We ran r²SCAN with half a core hole on an O atom (neighbours Ga at 1.86 Å (which has 4 O), Ga at 1.89 Å (5 O), In at 2.10 Å (5 O); 2.72 Å from the defect) at an O vacancy (charge 0; the missing O was bonded to 2 Ga; nearest metals Ga at 1.6 Å, Ga at 1.7 Å, Ga at 2.6 Å, In at 3.3 Å and In at 3.5 Å) in amorphous InGaO_x (In/Ga = 1/2) (remark: such values missed their lab check; a learned potential made the glass) and found that its oxygen K-edge absorption threshold shift ΔE relative to the same atom in the absence of the defect is -0.11 eV and its O K-edge absorption centroid shift relative to the same atom without the defect is 0.22 eV.
When an O atom (of a hydroxyl; neighbours Zn at 1.99 Å (which has 4 O), Zn at 2.01 Å (4 O), Zn at 2.03 Å (5 O); H at 0.985 Å; 0.99 Å from the defect) at interstitial H (charge +1; as a hydroxyl; nearest metals Zn at 2.4 Å, Zn at 2.4 Å, Zn at 2.4 Å, Ga at 2.6 Å and Zn at 2.8 Å) in amorphous GaZnO_x (Ga/Zn = 1/2) is calculated with LAK with a full core hole on r²SCAN geometries (remark: such values missed their lab check; a learned potential made the glass; includes a lasting rearrangement of the glass), the oxygen K-edge absorption threshold shift ΔE relative to the same atom in the absence of the defect is 1.82 eV and the O K-edge absorption centroid shift relative to the same atom without the defect is 1.21 eV.
When an O atom (neighbours Zn at 1.97 Å (which has 4 O), Zn at 1.98 Å (5 O), Zn at 2.07 Å (4 O), In at 2.16 Å (5 O); 2.86 Å from the defect) at an O vacancy (charge +2; the missing O was bonded to 2 In and 2 Zn; nearest metals In at 1.8 Å, Zn at 2.2 Å, Zn at 2.5 Å, In at 2.9 Å and Zn at 3.2 Å) in amorphous InZnO_x (In/Zn = 1/5) is calculated with r²SCAN with half a core hole (remark: such values missed their lab check; a learned potential made the glass), the oxygen K-edge absorption threshold shift ΔE relative to the same atom in the absence of the defect is -2.14 eV and the O K-edge absorption centroid shift relative to the same atom without the defect is -0.16 eV.
When an O atom (neighbours Ga at 1.85 Å (which has 4 O), Zn at 1.92 Å (5 O), In at 2.04 Å (5 O); 3.28 Å from the defect) at an O vacancy (charge 0; the missing O was bonded to 1 In, 1 Ga and 2 Zn; nearest metals Ga at 1.6 Å, In at 1.6 Å, Zn at 2.7 Å, Zn at 2.9 Å and Ga at 3.1 Å) in amorphous In-Ga-Zn oxide (In:Ga:Zn = 1:1:2) is calculated with LAK with a full core hole on r²SCAN geometries (remark: such values missed their lab check; a learned potential made the glass), the oxygen K-edge absorption threshold shift ΔE relative to the same atom in the absence of the defect is -0.10 eV and the O K-edge absorption centroid shift relative to the same atom without the defect is 0.37 eV.
We ran r²SCAN with a full core hole on an O atom (neighbours Ga at 1.84 Å (which has 4 O), Ga at 1.89 Å (3 O), Zn at 2.05 Å (4 O); 2.44 Å from the defect) at an O vacancy (charge 0; the missing O was bonded to 2 Ga and 1 Zn; nearest metals Ga at 1.4 Å, Ga at 1.7 Å, Zn at 2.1 Å, Ga at 3.5 Å and Ga at 3.8 Å) in amorphous GaZnO_x (Ga/Zn = 2/1) (remark: such values missed their lab check; a learned potential made the glass) and found that its oxygen K-edge absorption threshold shift ΔE relative to the same atom in the absence of the defect is 0.14 eV and its O K-edge absorption centroid shift relative to the same atom without the defect is 0.24 eV.
We ran r²SCAN with half a core hole on an O atom (of a hydroxyl; neighbours Zn at 2.03 Å (which has 4 O), In at 2.16 Å (5 O), In at 2.41 Å (6 O); H at 1.019 Å; 1.02 Å from the defect) at interstitial H (charge +1; as a hydroxyl; nearest metals Zn at 2.4 Å, Zn at 2.4 Å, In at 2.7 Å, In at 2.8 Å and In at 2.8 Å) in amorphous In-Ga-Zn-O (In:Ga:Zn = 2:1:3) (remark: such values missed their lab check; a learned potential made the glass) and found that its oxygen K-edge absorption threshold shift ΔE relative to the same atom in the absence of the defect is 1.63 eV and its O K-edge absorption centroid shift relative to the same atom without the defect is 1.77 eV.
We ran r²SCAN with a full core hole on an O atom (of a hydroxyl; neighbours Ga at 1.94 Å (which has 4 O), Zn at 2.19 Å (5 O), Zn at 2.31 Å (4 O); H at 0.973 Å; 0.97 Å from the defect) at interstitial H (charge +1; as a hydroxyl; nearest metals Zn at 2.4 Å, Ga at 2.5 Å, In at 2.7 Å, Zn at 2.8 Å and Ga at 3.1 Å) in amorphous In-Ga-Zn oxide (In:Ga:Zn = 2:1:1) (remark: such values missed their lab check; a learned potential made the glass) and found that its oxygen K-edge absorption threshold shift ΔE relative to the same atom in the absence of the defect is 1.73 eV and its O K-edge absorption centroid shift relative to the same atom without the defect is 0.71 eV.
When an O atom (neighbours Ga at 1.81 Å (which has 4 O), Zn at 1.94 Å (5 O), Zn at 1.99 Å (3 O); 2.85 Å from the defect) at an O vacancy (charge 0; the missing O was bonded to 1 In, 1 Ga and 1 Zn; nearest metals In at 1.7 Å, Zn at 2.0 Å, Ga at 2.1 Å, Zn at 2.8 Å and Ga at 3.1 Å) in amorphous InGaZnO₄ quenched at 3 K/ps is calculated with r²SCAN with a full core hole (remark: such values missed their lab check; a learned potential made the glass; it may ionize in a larger cell), the oxygen K-edge absorption threshold shift ΔE relative to the same atom in the absence of the defect is -0.31 eV and the O K-edge absorption centroid shift relative to the same atom without the defect is 0.22 eV.
We ran r²SCAN with half a core hole on an O atom (neighbours Ga at 2.01 Å (which has 5 O), In at 2.12 Å (5 O), In at 2.16 Å (5 O), In at 2.32 Å (5 O); 2.4 Å from the defect) at an O vacancy (charge +2; the missing O was bonded to 1 In and 2 Ga; nearest metals Ga at 1.9 Å, Ga at 2.1 Å, In at 2.4 Å, In at 3.4 Å and In at 3.6 Å) in amorphous InGaO_x (In/Ga = 1/1) (remark: such values missed their lab check; a learned potential made the glass) and found that its oxygen K-edge absorption threshold shift ΔE relative to the same atom in the absence of the defect is 0.59 eV and its O K-edge absorption centroid shift relative to the same atom without the defect is -0.14 eV.
When an O atom (of a hydroxyl; neighbours Ga at 1.91 Å (which has 4 O), Ga at 1.94 Å (5 O); H at 0.970 Å; 0.97 Å from the defect) at interstitial H (charge +1; as a hydroxyl; nearest metals Ga at 2.4 Å, Ga at 2.5 Å, Ga at 2.9 Å, Ga at 3.0 Å and Ga at 3.0 Å) in amorphous GaZnO_x (Ga/Zn = 5/1) is calculated with LAK with a full core hole on r²SCAN geometries (remark: such values missed their lab check; a learned potential made the glass), the oxygen K-edge absorption threshold shift ΔE relative to the same atom in the absence of the defect is 1.74 eV and the O K-edge absorption centroid shift relative to the same atom without the defect is 1.08 eV.
We ran LAK with a full core hole on r²SCAN geometries on an O atom (neighbours Ga at 1.89 Å (which has 5 O), Zn at 1.90 Å (4 O), Zn at 1.91 Å (5 O); 3.95 Å from the defect) at an O vacancy (charge 0; the missing O was bonded to 1 In and 3 Zn; nearest metals Zn at 1.5 Å, In at 1.9 Å, Zn at 2.3 Å, Zn at 2.5 Å and Zn at 3.7 Å) in amorphous In-Ga-Zn-O (In:Ga:Zn = 2:1:2) (remark: such values missed their lab check; a learned potential made the glass) and found that its oxygen K-edge absorption threshold shift ΔE relative to the same atom in the absence of the defect is 0.11 eV and its O K-edge absorption centroid shift relative to the same atom without the defect is 0.44 eV.
When an O atom (neighbours Zn at 1.97 Å (which has 4 O), Zn at 2.07 Å (5 O), In at 2.08 Å (5 O), In at 2.29 Å (5 O); 2.93 Å from the defect) at an O vacancy (charge 0; the missing O was bonded to 1 In and 3 Zn; nearest metals Zn at 1.7 Å, Zn at 1.8 Å, In at 2.2 Å, Zn at 2.7 Å and In at 3.0 Å) in amorphous In-Zn oxide (In:Zn = 1:2) is calculated with LAK with a full core hole on r²SCAN geometries (remark: such values missed their lab check; a learned potential made the glass; it may ionize in a larger cell; includes a lasting rearrangement of the glass), the oxygen K-edge absorption threshold shift ΔE relative to the same atom in the absence of the defect is -0.18 eV and the O K-edge absorption centroid shift relative to the same atom without the defect is 0.16 eV.
We ran r²SCAN with half a core hole on the O atom (of those within 4 Å) whose 1s level changes most at an O vacancy (charge 0) in amorphous In-Ga-Zn-O (In:Ga:Zn = 2:3:1) (remark: such values missed their lab check; a learned potential made the glass; some sites may ionize in a larger cell; some sites include a lasting rearrangement of the glass) and found that its O K-edge onset shift relative to the same atom without the defect, averaged over 32 sites is -0.36 eV, its O K-edge XANES onset shift vs. the same atom without the defect (min of 32 sites) is -1.27 eV, its ΔE_onset (O K-edge XAS, same atom with defect minus without, max over 32 sites) is 0.47 eV, its 1σ spread in the O K-edge onset shift across 32 sites is 0.43 eV, its mean change in the oxygen K-edge X-ray absorption onset energy of the same atom on introducing the defect (6 sites coordinated to 2 In and 1 Ga) is -0.54 eV and its O K-edge NEXAFS onset shift from the defect-free reference at the same atom, averaged over 3 sites with 2 In, 1 Ga and 1 Zn nearest neighbors is 0.17 eV.
When an O atom (of a hydroxyl; neighbours In at 2.16 Å (which has 6 O), In at 2.25 Å (5 O); H at 0.981 Å; 0.98 Å from the defect) at interstitial H (charge +1; as a hydroxyl; nearest metals In at 2.6 Å, In at 2.6 Å, In at 2.6 Å, In at 2.8 Å and In at 3.4 Å) in amorphous InZnO_x (In/Zn = 5/1) is calculated with LAK with a full core hole on r²SCAN geometries (remark: such values missed their lab check; a learned potential made the glass), the oxygen K-edge absorption threshold shift ΔE relative to the same atom in the absence of the defect is 2.27 eV and the O K-edge absorption centroid shift relative to the same atom without the defect is 1.36 eV.
We ran LAK with a full core hole on r²SCAN geometries on an O atom (neighbours In at 2.19 Å (which has 5 O), In at 2.25 Å (5 O), In at 2.29 Å (5 O), In at 2.32 Å (6 O); 1.68 Å from the defect) at an O vacancy (charge +2; the missing O was bonded to 4 In; nearest metals In at 2.0 Å, In at 2.3 Å, In at 2.5 Å, In at 2.6 Å and In at 3.1 Å) in amorphous In-Ga-Zn-O (In:Ga:Zn = 4:1:1) (remark: such values missed their lab check; a learned potential made the glass; includes a lasting rearrangement of the glass) and found that its oxygen K-edge absorption threshold shift ΔE relative to the same atom in the absence of the defect is -0.43 eV and its O K-edge absorption centroid shift relative to the same atom without the defect is -0.59 eV.
When an O atom (of a hydroxyl; neighbours Ga at 1.89 Å (which has 4 O), Zn at 1.96 Å (4 O); H at 0.988 Å; 0.99 Å from the defect) at interstitial H (charge +1; as a hydroxyl; nearest metals Ga at 2.3 Å, Zn at 2.6 Å, Ga at 2.7 Å, Zn at 2.9 Å and Zn at 3.1 Å) in amorphous GaZnO_x (Ga/Zn = 1/5) is calculated with LAK with a full core hole on r²SCAN geometries (remark: such values missed their lab check; a learned potential made the glass), the oxygen K-edge absorption threshold shift ΔE relative to the same atom in the absence of the defect is 1.96 eV and the O K-edge absorption centroid shift relative to the same atom without the defect is 0.75 eV.
When an O atom (neighbours In at 2.05 Å (which has 4 O), In at 2.16 Å (6 O), In at 2.38 Å (6 O), In at 2.41 Å (6 O); 1.82 Å from the defect) at an O vacancy (charge +2; the missing O was bonded to 3 In; nearest metals In at 2.2 Å, In at 2.4 Å, In at 2.6 Å, In at 3.2 Å and Zn at 3.3 Å) in amorphous InZnO_x (In/Zn = 2/1) is calculated with r²SCAN with half a core hole (remark: such values missed their lab check; a learned potential made the glass), the oxygen K-edge absorption threshold shift ΔE relative to the same atom in the absence of the defect is -0.91 eV and the O K-edge absorption centroid shift relative to the same atom without the defect is -0.28 eV.
We ran r²SCAN with a full core hole on an O atom (of a hydroxyl; neighbours Ga at 1.83 Å (which has 4 O), Zn at 1.92 Å (4 O); H at 0.981 Å; 0.98 Å from the defect) at interstitial H (charge +1; as a hydroxyl; nearest metals Ga at 2.4 Å, Zn at 2.6 Å, Ga at 2.7 Å, Ga at 2.9 Å and Zn at 3.0 Å) in amorphous In-Ga-Zn-O (In:Ga:Zn = 1:3:2) (remark: such values missed their lab check; a learned potential made the glass) and found that its oxygen K-edge absorption threshold shift ΔE relative to the same atom in the absence of the defect is 2.09 eV and its O K-edge absorption centroid shift relative to the same atom without the defect is 1.06 eV.
When an O atom (neighbours Ga at 1.91 Å (which has 5 O), In at 2.07 Å (5 O), In at 2.17 Å (5 O); 2.17 Å from the defect) at an O vacancy (charge 0; the missing O was bonded to 3 In and 1 Ga; nearest metals In at 1.8 Å, In at 2.0 Å, Ga at 2.1 Å, In at 2.7 Å and Ga at 3.7 Å) in amorphous In-Ga oxide (In:Ga = 3:1) is calculated with LAK with a full core hole on r²SCAN geometries (remark: such values missed their lab check; a learned potential made the glass; it may ionize in a larger cell), the oxygen K-edge absorption threshold shift ΔE relative to the same atom in the absence of the defect is -0.33 eV and the O K-edge absorption centroid shift relative to the same atom without the defect is -0.45 eV.
We ran r²SCAN with a full core hole on an O atom (neighbours Ga at 1.90 Å (which has 4 O), Ga at 1.94 Å (4 O), Ga at 1.98 Å (5 O); 1.47 Å from the defect) at an O vacancy (charge +2; the missing O was bonded to 4 Ga; nearest metals Ga at 2.1 Å, Ga at 2.1 Å, Ga at 2.3 Å, Ga at 2.4 Å and Ga at 3.1 Å) in amorphous Ga₂O₃ (a-Ga₂O₃) (remark: such values missed their lab check; a learned potential made the glass) and found that its oxygen K-edge absorption threshold shift ΔE relative to the same atom in the absence of the defect is 0.11 eV and its O K-edge absorption centroid shift relative to the same atom without the defect is -0.14 eV.
We ran r²SCAN with half a core hole on an O atom (neighbours Ga at 1.88 Å (which has 4 O), Ga at 2.01 Å (5 O), In at 2.13 Å (5 O), In at 2.45 Å (5 O); 3.39 Å from the defect) at an O vacancy (charge 0; the missing O was bonded to 1 In, 1 Ga and 2 Zn; nearest metals In at 1.7 Å, Zn at 1.9 Å, Zn at 2.2 Å, Ga at 2.6 Å and In at 3.6 Å) in amorphous In-Ga-Zn-O (In:Ga:Zn = 3:2:1) (remark: such values missed their lab check; a learned potential made the glass; includes a lasting rearrangement of the glass) and found that its oxygen K-edge absorption threshold shift ΔE relative to the same atom in the absence of the defect is -0.09 eV and its O K-edge absorption centroid shift relative to the same atom without the defect is 0.22 eV.
We ran LAK with a full core hole on r²SCAN geometries on an O atom (of a hydroxyl; neighbours Zn at 1.90 Å (which has 4 O), Zn at 1.95 Å (4 O), Ga at 2.26 Å (5 O); H at 1.005 Å; 1.01 Å from the defect) at interstitial H (charge +1; as a hydroxyl; nearest metals Ga at 2.3 Å, Zn at 2.4 Å, Zn at 2.4 Å, Ga at 2.7 Å and Ga at 3.0 Å) in amorphous In-Ga-Zn-O (In:Ga:Zn = 1:4:1) (remark: such values missed their lab check; a learned potential made the glass) and found that its oxygen K-edge absorption threshold shift ΔE relative to the same atom in the absence of the defect is 1.42 eV and its O K-edge absorption centroid shift relative to the same atom without the defect is 0.76 eV.
When an O atom (of a hydroxyl; neighbours Zn at 1.92 Å (which has 4 O), Zn at 2.11 Å (4 O), Zn at 2.21 Å (4 O); H at 0.976 Å; 0.98 Å from the defect) at interstitial H (charge +1; as a hydroxyl; nearest metals Zn at 2.4 Å, Zn at 2.4 Å, Zn at 2.4 Å, Zn at 2.7 Å and Ga at 2.7 Å) in amorphous Ga-Zn oxide (Ga:Zn = 1:1) is calculated with r²SCAN with half a core hole (remark: such values missed their lab check; a learned potential made the glass), the oxygen K-edge absorption threshold shift ΔE relative to the same atom in the absence of the defect is 2.08 eV and the O K-edge absorption centroid shift relative to the same atom without the defect is 1.45 eV.
When an O atom (of a hydroxyl; neighbours In at 2.13 Å (which has 6 O), In at 2.24 Å (6 O); H at 0.975 Å; 0.98 Å from the defect) at interstitial H (charge +1; as a hydroxyl; nearest metals In at 2.6 Å, In at 2.6 Å, In at 2.8 Å, Zn at 2.9 Å and Zn at 3.1 Å) in amorphous In-Zn oxide (In:Zn = 1:1) is calculated with LAK with a full core hole on r²SCAN geometries (remark: such values missed their lab check; a learned potential made the glass), the oxygen K-edge absorption threshold shift ΔE relative to the same atom in the absence of the defect is 1.92 eV and the O K-edge absorption centroid shift relative to the same atom without the defect is 0.74 eV.